GW (G0W0@HSE06) predicts that the zinc hafnium nitride ZnHfN<sub>2</sub> [I-42d] has a computed band gap of 3.41 eV.

GLLB-SC gives w-BN [P6<sub>3</sub>mc] a computed band gap of 7.73 eV. In the lab, BN (hexagonal, P63/mmc) shows a band gap of 6.0 eV.

DFT (LDA) gives the magnesium copper tungsten oxide MgCu<sub>2</sub>WO<sub>6</sub> [R3] a computed band gap of 0.00 eV.

DFT-HSE06 gives YAu5As [P4/mmm] (on the lattice of YPt5As) a computed band gap of 0.00 eV.

WC predicts that chalcopyrite CuBSe<sub>2</sub> [I-42d] (uniaxial [001] strain of -1.5%) has a computed band gap of 1.27 eV.

DFT-r2SCAN gives NaIn2GaI4 [P2/m] (-0.75% uniaxial strain along [001]) a computed band gap of 1.60 eV.

DFT-HSE06 gives the Pd-Ag-Ga compound Pd<sub>2</sub>AgGa [I4/mmm] a computed band gap of 0.00 eV.

GW (G0W0@PBE) predicts that the calcium yttrium tin oxide CaY<sub>2</sub>SnO<sub>6</sub> [R3] has a computed band gap of 5.24 eV.